Computed values

Calculations on W Σ5(210) with two B with VASP (PBEsol) yield a GB energy of -3.35 J/m², an embrittling potency of -0.490 eV per solute and a grain boundary excess volume per unit area of 0.721 Å.
With our DFT code (PBE), we obtain for the B-doped Ag Σ5(310) grain boundary a GB energy of 0.336 J/m², a work of separation W_sep of 1.57 J/m², an E_seg (weakest-bound solute) of -0.271 eV and a grain boundary excess volume per unit area of 0.589 Å.
Calculations on the Mo Σ5(310) grain boundary co-doped with B and Be with PBE yield a GB energy of -1.06 J/m², an embrittling potency of -0.638 eV per solute, an E_seg (weakest-bound solute) of -1.88 eV and a grain boundary excess volume per unit area of 0.516 Å.
Calculations on Ru (10-11) twin with Hf and Ni with our DFT code (PBE) yield a GB energy of -0.345 J/m², a work of separation W_sep of 5.05 J/m² and an embrittling potency of 0.354 eV per solute.
Calculations on the Ta Σ5(210) grain boundary co-doped with B and C with PBE yield a GB energy of -1.02 J/m², a solute segregation energy ΔE_seg of -1.87 eV per solute, an embrittling potency of -1.18 eV per solute and an E_seg (weakest-bound solute) of -1.27 eV.
With PBE, we obtain for Au Σ5(310) with Bi and S a GB energy of -0.672 J/m², a work of separation W_sep of 0.681 J/m², an E_seg (weakest-bound solute) of -0.713 eV and a grain boundary excess volume per unit area of 2.47 Å.
Calculations on the Y-doped Al Σ5(310) grain boundary with VASP (PBEsol) yield a GB energy of -0.276 J/m², a work of separation W_sep of 2.23 J/m², an E_seg (weakest-bound solute) of -1.34 eV and a grain boundary excess volume per unit area of 1.09 Å.
Calculations on the ruthenium (101̄2) twin interface containing beryllium and zirconium solutes with PBE yield a GB energy of -0.232 J/m², a work of separation W_sep of 5.09 J/m², an embrittling potency of 0.358 eV per solute and an E_seg (weakest-bound solute) of -1.16 eV.
Calculations on W Σ5(310) with two C with VASP (PBEsol) yield a GB energy of -0.799 J/m², an embrittling potency of 0.240 eV per solute and a grain boundary excess volume per unit area of 0.414 Å.
With PBE, we obtain for the Σ5(310) GB in Mo with two C solutes a GB energy of -0.744 J/m², an embrittling potency of 0.092 eV per solute, an E_seg (weakest-bound solute) of -2.31 eV and a grain boundary excess volume per unit area of 0.435 Å.
With spin-polarised PBE, we obtain for the Fe Σ5(210) grain boundary co-doped with B and Y a GB energy of -2.44 J/m², a solute segregation energy ΔE_seg of -2.30 eV per solute, an E_seg (weakest-bound solute) of -1.92 eV and a grain boundary excess volume per unit area of 1.43 Å.
With VASP (PBEsol), we obtain for Nb Σ3(112) with B a GB energy of -0.027 J/m², a solute segregation energy ΔE_seg of -0.462 eV per solute, an E_seg (weakest-bound solute) of -0.462 eV and a grain boundary excess volume per unit area of 0.360 Å.
Calculations on a Σ7(213̄0) ruthenium bicrystal with two B impurity atoms at the interface with our DFT code (PBE) yield a GB energy of -0.379 J/m², an embrittling potency of -0.353 eV per solute and a grain boundary excess volume per unit area of 0.424 Å.
With PBE, we obtain for the Σ11(113) grain boundary in aluminum with co-segregated cobalt and platinum a GB energy of -0.249 J/m², a work of separation W_sep of 1.84 J/m², an E_seg (weakest-bound solute) of -0.555 eV and a grain boundary excess volume per unit area of 0.592 Å.
Calculations on Ti Σ7(21-30) with two Re with PBE yield a GB energy of -0.367 J/m², a work of separation W_sep of 3.75 J/m², a solute segregation energy ΔE_seg of -1.13 eV per solute and an E_seg (weakest-bound solute) of -1.29 eV.
Calculations on the Σ5(310) GB in Ni with two Cl solutes with our DFT code (PBE) yield a GB energy of -2.93 J/m², a solute segregation energy ΔE_seg of -2.57 eV per solute and an embrittling potency of 2.16 eV per solute.
With our DFT code (PBE), we obtain for the Σ5(310) GB in Mo with two B solutes a GB energy of -1.88 J/m², a work of separation W_sep of 5.45 J/m² and an embrittling potency of -0.867 eV per solute.
With our DFT code (PBE), we obtain for the Σ5(210) GB in W with two Be solutes a GB energy of -0.603 J/m², an embrittling potency of -0.529 eV per solute and a grain boundary excess volume per unit area of 0.924 Å.
Calculations on the Co Σ5(310) grain boundary co-doped with B and Ta with our DFT code (PBE) yield a GB energy of -0.867 J/m², a work of separation W_sep of 5.23 J/m² and a grain boundary excess volume per unit area of 1.09 Å.
With PBE, we obtain for the Σ11(113) grain boundary in palladium with segregated yttrium a GB energy of 0.184 J/m², an embrittling potency of 0.057 eV per solute, an E_seg (weakest-bound solute) of -0.309 eV and a grain boundary excess volume per unit area of 0.732 Å.
With our DFT code (PBE), we obtain for the Al Σ5(210) grain boundary co-doped with Cu and Ge a GB energy of 0.158 J/m², a solute segregation energy ΔE_seg of -0.412 eV per solute and a grain boundary excess volume per unit area of 1.14 Å.
Calculations on the B-doped Cu Σ5(310) grain boundary with PBE yield a GB energy of -0.149 J/m², a solute segregation energy ΔE_seg of -1.33 eV per solute, an E_seg (weakest-bound solute) of -1.33 eV and a grain boundary excess volume per unit area of 0.477 Å.
Calculations on Al Σ11(113) GB + 2 C with VASP (PBEsol) yield a GB energy of -0.221 J/m², a solute segregation energy ΔE_seg of -0.472 eV per solute and a grain boundary excess volume per unit area of 0.296 Å.
Calculations on the Y-doped Ag Σ5(310) grain boundary with VASP (PBEsol) yield a GB energy of -0.083 J/m², a work of separation W_sep of 2.39 J/m², a solute segregation energy ΔE_seg of -1.17 eV per solute and an E_seg (weakest-bound solute) of -1.17 eV.